First-principles data

Crystal; Space group; System; experiment; Theory; Remark; Electron effective mass m* [m₀]
SrBaF2Cl2; Imma; -; -; DFT-PBE; -; 0.59
germanium disulphide-II; -; -1% biaxial strain parallel to (110); -; PBE+D3(BJ); -; 0.70
R-diniobium pentoxide; -; -; Nb2O5 (phase not stated): electron mass 3 m_e (density-of-states); PW91; -; 0.68
Pb3S2Se; I4/mmm; +2.4% biaxial strain parallel to (001); -; WC; -; 0.15
Zn2CdMgSi2O8; C2; -0.5% biaxial strain parallel to (010); -; WC; -; 0.34
VTaLi2S6; R3; -; -; DFT-PBEsol; -; 0.49
spinel Sn3N4; Fd-3m; at 9 GPa; -; GLLB-SC; -; 0.15
cubic perovskite thallium manganese trifluoride; -; +1.5% [001] uniaxial strain; -; TPSS; doubtful; 0.48
potassium metatantalate; Pm-3m; -; electron mass 0.69 m_e (perovskite); DFT (r2SCAN); -; 0.42
GaInLi2O4; P-6m2; -; -; LDA+U; -; 0.31
NaGaTe2; I4/mcm; at 1 GPa; -; DFT (r2SCAN); -; 0.22
Rb2NaAgTi2O6; C2; -; -; DFT (r2SCAN); -; 1.04